At the r2SCAN + transition-state theory with a kT/h prefactor level, oxygen vacancy near the a-HfO2/a-In3GaZn2O8 interface (1.2 Å into the amorphous In3GaZn2O8 from interface 1, total charge +1, reaction: H in the O vacancy → the vacancy + H on a nearby anion) (remark: one path at one site in one model; the products have a lower arrangement; not checked against measurements) shows a log10 of the backward rate constant in s⁻¹, including ZPE correction, at 125 °C of 6.8 and a log10 of the backward rate constant in s⁻¹, including ZPE correction, at 400 °C of 9.6. According to r2SCAN+rVV10 + transition-state theory with a kT/h prefactor, oxygen vacancy near the a-Al2O3/a-In3GaZn2O8 interface (2.6 Å into the amorphous In3GaZn2O8 from interface 1, total charge 0, reaction: the O vacancy + H2 → 2 H on its cations) (remark: one path at one site in one model; not checked against measurements) has a log10 of the backward rate constant in s⁻¹, including ZPE correction, at 125 °C of 2.2 and a log10 of the backward rate constant in s⁻¹, including ZPE correction, at 400 °C of 6.8. At the RPBE + transition-state theory with a kT/h prefactor level, oxygen vacancy near the a-SiO2/a-InGaZnO4 interface (6.3 Å into the amorphous InGaZnO4 from interface 2, total charge 0, reaction: the O vacancy + H2 → 2 H on its cations) (remark: one path at one site in one model; the products have a lower arrangement; not checked against measurements) shows a log10 of the backward rate constant in s⁻¹, including ZPE correction, at 125 °C of 8.6 and a log10 of the backward rate constant in s⁻¹, including ZPE correction, at 400 °C of 10.6. According to r2SCAN+rVV10 + transition-state theory with a kT/h prefactor, an O dangling bond (backed by one Si) near the interface of SiO2 on Si(001) (3.8 Å into the amorphous SiO2 from interface 1, total charge 0, reaction: O-H + H′2 → O-H′ + HH′) (remark: one path at one site in one model; the same calculation in HSE06 missed its lab check) has a log10 of the backward rate constant in s⁻¹, including ZPE correction, at 125 °C of -21.9 and a log10 of the backward rate constant in s⁻¹, including ZPE correction, at 400 °C of -7.4. According to HISS + transition-state theory with a kT/h prefactor, nitrogen vacancy near the interface of (1-100)-oriented GaN with SiO2 (0.5 Å into the GaN from interface 1, total charge +1, reaction: the N vacancy + H2 → 2 H on its cations) (remark: one path at one site in one model; may include a change elsewhere in the stack; not checked against measurements) has a log10 of the backward rate constant in s⁻¹, including ZPE correction, at 125 °C of -9.3 and a log10 of the backward rate constant in s⁻¹, including ZPE correction, at 400 °C of 0.0. According to r2SCAN+rVV10 + transition-state theory with a kT/h prefactor, regular bond between two silicon atoms near the Si(001)/Si4O5N2 interface (0.1 Å into the amorphous Si4O5N2 from interface 2, total charge 0, reaction: Si-Si + HF → Si-F + H-Si) (remark: one path at one site in one model; not checked against measurements) has a log10 of the backward rate constant in s⁻¹, including ZPE correction, at 125 °C of 1.2 and a log10 of the backward rate constant in s⁻¹, including ZPE correction, at 400 °C of 6.2. At the HSE06 + transition-state theory with a kT/h prefactor level, an O vacancy near the interface of amorphous HfO2 on amorphous Al2O3 (1.9 Å into the amorphous HfO2 from interface 1, total charge +2, reaction: H in the O vacancy + H on a nearby anion → the vacancy + H2) (remark: one path at one site in one model; not checked against measurements) shows a log10 of the backward rate constant in s⁻¹, including ZPE correction, at 125 °C of -18.1 and a log10 of the backward rate constant in s⁻¹, including ZPE correction, at 400 °C of -5.2. According to RPBE + transition-state theory with a kT/h prefactor, an O3≡Si• dangling bond near the SiO2/Si0.75Ge0.25(001) interface, with the Si0.75Ge0.25 pseudomorphically strained to Si (3.6 Å into the amorphous SiO2 from interface 2, total charge 0, reaction: Si-F + H2O → Si-OH + HF) (remark: one path at one site in one model; the products have a lower arrangement; not checked against measurements) has a log10 of the backward rate constant in s⁻¹, including ZPE correction, at 125 °C of 8.0 and a log10 of the backward rate constant in s⁻¹, including ZPE correction, at 400 °C of 10.2. At the HSE06 + transition-state theory with a kT/h prefactor level, an interfacial Ge dangling bond (Si₂Ge back-bonds) at SiO2 on unstrained Si0.25Ge0.75(001) (0.9 Å into the Si0.25Ge0.75 from interface 1, total charge +1, reaction: Ge-H + H on an anion → bare Ge + H2) (remark: one path at one site in one model; this method missed its lab check) shows a log10 of the backward rate constant in s⁻¹, including ZPE correction, at 125 °C of 6.6 and a log10 of the backward rate constant in s⁻¹, including ZPE correction, at 400 °C of 9.4. At the LC-ωPBE + transition-state theory with a kT/h prefactor level, a Ge dangling bond bonded to two O atoms and one Ge atom near the interface between GeO2 and Ge(001) in model 2 (1.1 Å into the amorphous GeO2 from interface 1, total charge 0, reaction: Ge• + HF → Ge-F + H) (remark: one path at one site in one model; a route with other bond changes is lower; an end point may not be fully relaxed; more than one step, with one saddle converged; not checked against measurements) shows a log10 of the backward rate constant in s⁻¹, including ZPE correction, at 125 °C of -1.2 and a log10 of the backward rate constant in s⁻¹, including ZPE correction, at 400 °C of 4.8. At the HSE06 + transition-state theory with a kT/h prefactor level, oxygen vacancy near the a-Al2O3/a-InGaZnO4 interface (2.0 Å into the amorphous Al2O3 from interface 2, total charge +2, reaction: H in the O vacancy + H on a nearby anion → the vacancy + H2) (remark: one path at one site in one model; may include a change elsewhere in the stack; not checked against measurements) shows a log10 of the backward rate constant in s⁻¹, including ZPE correction, at 125 °C of 2.8 and a log10 of the backward rate constant in s⁻¹, including ZPE correction, at 400 °C of 7.2. According to HSE06 + transition-state theory with a kT/h prefactor, a threefold-coordinated Ga with a dangling bond, bonded to two As and one O, near the interface of Al2O3 on the Ga-terminated GaAs(001) surface (0.8 Å into the GaAs from interface 1, the upper cation-terminated (001) face of GaAs against Al2O3, total charge +1, reaction: Ga-H + H in a bond of the channel → bare Ga + H2) (remark: one path at one site in one model; the bonds that change differ from those named; not checked against measurements) has a log10 of the backward rate constant in s⁻¹, including ZPE correction, at 125 °C of 0.2 and a log10 of the backward rate constant in s⁻¹, including ZPE correction, at 400 °C of 5.6. At the HSE06 + transition-state theory with a kT/h prefactor level, an O vacancy near the interface of amorphous Al2O3 on bixbyite In2O3(001) (1.2 Å into the amorphous Al2O3 from interface 1, total charge +2, reaction: H in the O vacancy + H on a nearby anion → the vacancy + H2) (remark: one path at one site in one model; not checked against measurements) shows a log10 of the backward rate constant in s⁻¹, including ZPE correction, at 125 °C of 8.0 and a log10 of the backward rate constant in s⁻¹, including ZPE correction, at 400 °C of 10.2. According to r2SCAN + transition-state theory with a kT/h prefactor, an N vacancy near the interface of Si2N2O on Si(001) (0.4 Å into the amorphous Si2N2O from interface 1, total charge +1, reaction: among the atoms of the N vacancy + H2, a step that breaks Si-Si and H-H and forms Si-H, Si-H and Si-H) (remark: one path at one site in one model; a more direct path may be much lower; the H2 is bound to the site; not checked against measurements) has a log10 of the backward rate constant in s⁻¹, including ZPE correction, at 125 °C of -10.1 and a log10 of the backward rate constant in s⁻¹, including ZPE correction, at 400 °C of -0.5. At the HSE06 + transition-state theory with a kT/h prefactor level, a two-Si-backed N dangling-bond trap near Si3N4 on polar-face GaN (4.8 Å into the amorphous Si3N4 from interface 2, the N face, (000-1), of GaN against Si3N4, total charge 0, reaction: N• + H2 → N-H + H) (remark: one path at one site in one model; not checked against measurements) shows a log10 of the backward rate constant in s⁻¹, including ZPE correction, at 125 °C of 6.1 and a log10 of the backward rate constant in s⁻¹, including ZPE correction, at 400 °C of 9.1. At the HSE06 + transition-state theory with a kT/h prefactor level, an O vacancy near the interface of SiO2 on 4H-SiC(11-20) (0.0 Å into the amorphous SiO2 from interface 1, total charge 0, reaction: Si-Si + H2O → Si-OH + H-Si) (remark: one path at one site in one model; an end point may not be fully relaxed; may include a change elsewhere in the stack; not checked against measurements) shows a log10 of the backward rate constant in s⁻¹, including ZPE correction, at 125 °C of -5.5 and a log10 of the backward rate constant in s⁻¹, including ZPE correction, at 400 °C of 2.3.